Simulation summary

r2SCAN+U+rVV10 gives monoclinic Co2ClF3 [No. 12] a formation energy per atom of -1.99 eV atom⁻¹.
DFT (r2SCAN) gives hexagonal BaSrCrRuO6 [No. 186] a net magnetization of 0.00 μB/atom.
r2SCAN+U gives orthorhombic MgFe4O5 [No. 20] a largest atomic magnetic moment of 3.31 μ_B, a Js of 0.00 T and an energetic preference for ferromagnetism over the lowest-lying alternative ordering of -68 meV per magnetic atom.
DFT (r2SCAN) predicts that tetragonal HfNbO4 [No. 109] has a formation energy per atom of -3.21 eV atom⁻¹.
DFT (r2SCAN) gives Cu2ZnAs2S3 [Amm2] a formation energy per atom of -0.33 eV atom⁻¹.
DFT (r2SCAN) gives a (101)-oriented tetragonal LiCa2NiN2 surface [No. 136] a surface energy of 1.05 J m⁻².
DFT (r2SCAN) predicts that monoclinic YNb3O6 [No. 8] has a shear elastic modulus of 67 GPa and a Young's modulus of elasticity of 170 GPa.
r2SCAN+U predicts that FeF4 [I41/amd] has a current spin polarization along the optimal direction of 0.00 %, a largest altermagnetic splitting between spin-up and spin-down bands of 0.00 eV, an average altermagnetic spin splitting of 0.000 eV and an energy by which the lowest altermagnetic ordering is favored over its best non-AM competitor of 0.0 meV per magnetic atom.